When tetragonal CuAg(100) surface [P4/nmm, tetragonal] (film 4.3 angstroms in thickness) is calculated with r2SCAN meta-GGA, the mean distance to the nearest neighbour is 2.569 Å, the distance between the film's outermost nuclei is 2.942 Å and the shortest distance between two atoms is 2.410 Å.